monoclinic hafnium(IV) oxide in #14, In(Hf)-Y(Hf) complex, charge -1, spin 1/2, about C1 symmetry, nucleus: In with 7 O at 2.08 to 2.50 Å, part of the defect, 2.5 Å from the atom with the most spin
functional: DD-PBE0 on HSE06 geometries
remark: this charge is never the stable one; the isotropic part lacks core polarization
¹¹⁵In isotropic hyperfine constant: -115 MHz
axial component of the ¹¹⁵In hyperfine tensor, (A∥ − a_iso)/2: 2.01 MHz

amorphous 2:1:3 indium-gallium-zinc oxide, O atom (bonded to 1 In, 1 Ga and 2 Zn at 1.89 to 2.18 Å), quenched sample no. 4, free of defects
functional: HSE06 on r²SCAN geometries
remark: such values missed their lab check; a learned potential made the glass
¹⁷O quadrupolar coupling constant C_Q: -2.85 MHz

zinc-blende CdTe in F-43m, Sn on Cd's site, charge 0, atom: Te with 3 Cd at 2.83 Å and 1 Sn at 3.06 Å, 3.1 Å from the defect
functional: HSE06 ΔSCF on r²SCAN geometries
remark: such values missed their lab check, which had only other elements
Te 3d BE shift vs. pristine crystal: -0.27 eV

Y at the bcc Mo Σ13 (431)[-111] symmetric tilt boundary, A = 1.01 nm² per solute
functional: RPBE
remark: the same calculation in r2SCAN missed its lab check
E_seg,min (from a bulk Mo substitutional site, negative if bound): -1.55 eV

a-In-Ga-O (cation ratio In:Ga = 1:5), O atom (bonded to 2 In and 1 Ga; 3.21 Å from the defect) at an O vacancy holding one H (charge -1; as H on metal; the missing O was bonded to 1 In and 2 Ga; nearest metals In at 1.8 Å, Ga at 2.0 Å, Ga at 2.2 Å, Ga at 3.3 Å and Ga at 3.5 Å)
functional: r²SCAN
remark: not checked against measurements; a learned potential made the glass; metals trap two of the electrons, and in HSE06 such forms are almost never as stable as charge +1; without the cell's charged background, about 0.2 eV higher per unit of positive charge; with the core hole its sign may differ
initial-state chemical shift of the O 1s binding energy from its mean in the defect-free film: -0.59 eV
initial-state O 1s core-level binding energy shift relative to the same atom in the defect-free structure: -0.14 eV

AlH3(N(CH3)3) adsorbed on Ir(111) precovered with 1.9 hfac per nm², 1.61 nm² cell, hfac: hexafluoroacetylacetonate
functional: rev-vdW-DF2
remark: a rough estimate, and no saddle
molecular penetration barrier of the covering layer, gas-phase reference: 0.12 eV

α-cristobalite SiO2(101) with a single-silanol density of 4.9 nm⁻², band of the torsion of OH bonded to Si (one mode per cell) at the reacting site after the step O-H* + HfCp2Cl2 → O-Hf(C5H5)2Cl* + HCl, simulation cell of 1.6 nm²
functional: PBEsol
remark: such values missed their lab check in r2SCAN+rVV10; the product may have lower forms; less sure, as it couples to atoms that were held
harmonic frequency: 526 cm^-1

hydroxylated w-ZnO(10-10), 3.0 OH_t + 3.0 OH_b + 3.0 H2O per nm², Zr atom (in Cl3Zr; bonded to 3 Cl, and to 3 O of the surface) of the adsorbed product of the step O-H* + ZrCl4 → O-ZrCl3* + HCl, at a coverage of 0.75/nm²
functional: HSE06 ΔSCF on r²SCAN+rVV10 geometries
remark: its lab check passed, but had no case like this; its calibration, in a metal, may not carry over; the product may have lower forms; less sure, as electrons probably drifted into a level that the hole pulls down; less sure for a transition metal in a compound
Zr 3d5/2 BE (vs. E_vac of the adsorbate-free surface, one-point calibration to experiment): 187.03 eV

reaction Cu(P(CH3)3)(acac)* → Cu(P(CH3)3)* + acac* on Al-terminated θ-CuAl2(001) precovered with 2.7 CH3CH(CH2)CH3 per nm², 1.83 nm² cell, acac: acetylacetonate
functional: optB88-vdW//rev-vdW-DF2
remark: the same calculation in rev-vdW-DF2 missed its lab check on clean surfaces' barriers; the surface itself rearranges; a bond is so stretched that an adsorbate may be little more than its pieces; the layer rearranges into a higher form than its reference, and a lower one may exist; an adsorbed state may be short-lived; it may split as it lands; the search may have missed a lower arrangement of the layer; no saddle, as the path falls straight to the products
energy barrier of the proposed pathway from the adsorbed reactant: 0.08 eV

C (carbon) in #227, Nb(C) center, q = +1, with off-site relaxation of the niobium atom
functional: PBEsol (partly with r²SCAN force constants) + T-matrix
remark: not checked against measurements; from a small supercell, whose images affect the defect strongly
lowest-lying phonon scattering resonance frequency, phase-shift derived, sharp or broad: 7.1 THz

α-aluminum(III) oxide, Li(Al) center, charge -1, spin 1/2, about C1 symmetry, nucleus: O with 3 Al at 1.79 to 1.90 Å and 1 Li at 1.90 Å, 2.95 Å from the atom with the most spin
functional: HSE06
smallest-magnitude principal value of the ¹⁷O hyperfine tensor: 1.14 MHz
¹⁷O principal hyperfine coupling constant (middle by magnitude): 1.16 MHz
principal component of A(¹⁷O) with the largest absolute value: -9.87 MHz
core spin-polarisation contribution to A_iso(¹⁷O): 2.78 MHz

amorphous 5:1:6 indium-gallium-zinc oxide, In atom (bonded to 5 O; to 6 O without the defect; 2.69 Å from the defect) at an O vacancy holding two H (charge +2; as one H on metal and a hydroxyl; the missing O was bonded to 2 In and 1 Ga; nearest metals Ga at 1.8 Å, In at 2.3 Å, In at 2.4 Å, Zn at 3.4 Å and Zn at 3.7 Å)
functional: LAK on r²SCAN geometries
remark: such values missed their lab check, which had only other elements; a learned potential made the glass
¹¹⁵In NQCC (C_Q): 124 MHz

w-aluminium nitride, Al(i) center, net magnetization 1 μB (q = 0), 0 μB (q = -1), metastable geometry for q = -1
functional: HISS
remark: such barriers missed their lab check, and real ones can be far lower
Eb,n (classical, CC diagram, q = 0 before capture): 0.00 eV
Marcus barrier for conduction-band electron capture by the 0 charge state: 0.01 eV

MgO(100) surface without adsorbates, reaction TiCl4 → TiCl3* + Cl* (dissociative adsorption), surface supercell of 1.41 nm²
functional: r²SCAN+rVV10
zero-point correction to E_ads before reaction: 0.02 eV

a-Ga-Zn-O (cation ratio Ga:Zn = 5:1), Ga atom (bonded to 4 O at 1.82 to 1.94 Å), quenched sample no. 6, free of defects
functional: HSE06 on r²SCAN geometries
remark: such values missed their lab check; a learned potential made the glass
C_Q (e²qQ/h) of ⁷¹Ga: -24.7 MHz

amorphous 4:1:1 indium-gallium-zinc oxide, O atom (bonded to 2 In and 1 Ga; to 2 In, 1 Ga and 1 Zn without the defect; 2.37 Å from the defect) at an O vacancy (charge +2; the missing O was bonded to 4 In; nearest metals In at 2.2 Å, In at 2.4 Å, In at 2.5 Å, In at 2.7 Å and In at 3.6 Å)
functional: r²SCAN
remark: such values missed their lab check; a learned potential made the glass
¹⁷O quadrupolar coupling constant C_Q: 5.13 MHz
asymmetry parameter η of the electric field gradient tensor: 0.23

HfO2:Y (Pca2₁, 6.25% cation-site substitution, 1.56% of O sites vacant for charge balance), (001) layer under equibiaxial strain of -3%, one Hf30Y2O63 special quasi-random cell, domain-wall-free switching with interchange of spacer and polar sublayers
functional: r²SCAN+rVV10
remark: this method missed its lab check; real films switch at far lower fields
forward intrinsic coercive field (maximum-slope estimate from the switching path): 15.2 MV/cm
intrinsic coercive field from the maximum slope of the switching path, backward: 11.8 MV/cm

reaction Ti(CH3CH(CH3)O)4(g) + 2 SiHCl3(g) → TiSi2(s) + 4 CH3C(CH3)O(g) + 6 HCl(g)
functional: ωB97M-V with measured sublimation enthalpies and rev-vdW-DF2's formation energy of the solid
remark: this method missed its lab check
enthalpy of reaction at 298 K: 8.90 eV

bixbyite In2O3 in Ia-3, interstitial N, net spin 1 μB at charge +4 and 0 μB at charge +3, in a metastable form at charge +3
functional: HISS
remark: the same atoms are lower as another defect; the host also self-traps holes; such values missed their lab check
vertical optical ionization energy, hole to the valence band, initial charge state +4: 2.93 eV

RuCp2 adsorbed on bare Ru(10-10), coverage 1.09 per nm², reacted: split into RuC10H9 (on Ru) and H (on Ru), 4 Ru-C and 1 C-H bonds opened
functional: vdW-DF2
remark: the same calculation in r2SCAN+rVV10 missed its lab check; other products may be lower
ΔE_ads, reactive, from the gas phase (exothermic < 0): -2.21 eV

interfacial F in the Cu(111)/N-TaN(0001) coincidence interface (N-terminated TaN, WC structure type), solute on the most open Cu site, one per 0.66 nm², 4:3 cell match, 30° rotation, TaN strain -0.6% and -0.6%
functional: r²SCAN
remark: not checked against measurements; an idealized interface, with no sites tried inside the TaN
E_seg relative to a substitutional site in bulk Cu (negative if bound): 0.12 eV

amorphous Ga2O3 network, reaction Ga-O + H2S → Ga-SH + H-O of one molecule with one Ga-O bond, single typical site: bond length 1.85 Å, Ga under attack with 5 O neighbors, departing O with 2 Ga neighbors and a bond angle of 126°
functional: r²SCAN+rVV10
remark: barely checked against measurements; a learned potential made the glass; other bonds change too; probably about 0.2 eV too low, to judge by coupled cluster on molecules; the search is unsure in glasses with a metal; the attacked bond doesn't fully break
reaction barrier measured from the free molecule and the empty glass: 1.92 eV
activation barrier ΔE‡ referenced to the molecule's most stable precursor state at the bond: 0.45 eV

β-phase Si3N4 (0001) surface with areal densities of 6.0 NH2/nm² and 6.0 NH/nm², band of the N-C stretch of CH2 bonded to C and N (mixed with the N-C stretch of CH3 bonded to N; the higher in wavenumber of 2 such; one mode per cell) at the reacting site before the step N-Hf(NH2)(NEtMe)2* + NH3 → N-Hf(NH2)2(NEtMe)* + HNEtMe (earlier: Hf(NEtMe)4 binds at N-H and loses NEtMe as HNEtMe, then NH3 replaces the grafted group's NEtMe with NH2, releasing HNEtMe), simulation cell of 1.5 nm²
functional: PBEsol
remark: not checked against measurements
IIR per cell (E ⊥ surface): 13 km/mol

Al3Ru2 in #139, Co diffusing by the vacancy mechanism, at an Al lattice site with a paired Al vacancy, rich limits bounded by the pure elements or by spontaneously forming vacancies, no competing compounds included
functional: RPBE on r²SCAN geometries
remark: the same calculation in r2SCAN missed its lab check; an upper bound; diffusion in real samples may be far faster
Q with thermal equilibrium vacancies (Ru-rich limit): 2.49 eV
Q with thermal equilibrium vacancies (Al-rich limit): 3.61 eV

reaction of the OH⁻ anion with Si(OH)F2–GeH3 (model compound for SiGe) that cleaves the Si–Ge linkage in water, 3 extra explicit H2O, [etchant] = 1 M, associative pathway
functional: LC-ωPBE-D3(BJ)/SMD//B3LYP-D4
remark: this method missed its lab check; ωB97M-V's barriers for Ge and SiGe are far above those from measured etch rates
Gibbs energy of activation at 25 °C taken as the largest increase from the reactants or any preceding minimum: 47.7 kJ mol⁻¹
log10 k (Eyring, per bond, k in s⁻¹, 25 °C, 1 M etchant): 4.4

initially bare Al(110), then modified (added Br: 4.4 per nm²), recoil ejection of AlBr from the surface, kick along the outward normal to the group AlBr as a whole, which has 7 Al-Al bonds to the surface and whose Al lies 2.31 Å below the highest atom, 0.90 nm² cell at 0 K, one trajectory after a recoil of 3.15 eV
functional: r²SCAN molecular dynamics
maximum slab-atom displacement d_max as the AlBr clears the surface: 0.50 Å

magnesium substituting for aluminum near the interface of amorphous Al2O3 on amorphous InGaZnO4, 4-coordinated site (all O) in amorphous Al2O3, 0.5 Å away from interface 2
functional: HISS
remark: one site in one model; involves a charge at which the stack's own anions bond to each other; not converged with the cell's size; the same calculation in HSE06 missed its lab check
effective correlation energy U_eff at charge state 0: -0.29 eV

otherwise saturated H/Si(110) surface, reaction Ga(CH3)2* + H* → GaCH3* + CH4(g) (elimination from an adsorbed fragment; the group's CH3 leaves with the other site's H, and its Ga atom bonds to that site) at two bonded surface atoms (Si-Ga(CH3)2 and Si-H), simulation cell of area 1.25 nm²
functional: transition-state theory on r²SCAN+rVV10
remark: not checked against measurements
log₁₀[k(400 °C)/s⁻¹] for the barrier-crossing step: -1.8
log₁₀[k(600 °C)/s⁻¹] for the barrier-crossing step: 1.6
log₁₀[k(800 °C)/s⁻¹] for the barrier-crossing step: 3.8
log₁₀[k(1000 °C)/s⁻¹] for the barrier-crossing step: 5.2

the gas-phase protolysis Al(CH3CH(CH3)O)(CH3)2 + HBr → Al(CH3CH(CH3)O)(CH3)Br + CH4
functional: CCSD(T)//ωB97X-D3(BJ)
enthalpy of reaction at 298 K: -169.2 kJ mol⁻¹

gaseous IrH(PF3)4
functional: ωB97X-D3(BJ)
μ_tot: 0.54 D

Al3GaP4 in #215, Ca(Ga) center, ordered alloy
functional: HSE06
remark: not converged with the cell's size; not checked against measurements
E_ZPL (electron capture, initial charge 0): 1.93 eV
relaxation energy for electron capture in charge state 0: 0.26 eV
average phonon energy for electron capture in charge state 0: 35 meV
lower bound on the Huang–Rhys factor S for electron capture in charge state 0: 7.4
classical activation energy for non-radiative electron capture by a centre of charge 0: 2.66 eV
peak photon energy emitted if electron capture by the 0 charge state is radiative: 1.67 eV

monoclinic zirconium(IV) oxide, Ga(Zr) center, charge +2, spin 3/2, about C1 symmetry, nucleus: O with 1 Ga at 2.17 Å and 2 Zr at 2.29 to 2.36 Å, with the most spin
functional: HSE06
remark: a lower, rearranged state exists
smallest-magnitude principal value of the ¹⁷O hyperfine tensor: 22.7 MHz
¹⁷O principal hyperfine coupling constant (middle by magnitude): 27.7 MHz
principal component of A(¹⁷O) with the largest absolute value: -103 MHz
core spin-polarisation contribution to A_iso(¹⁷O): 39.3 MHz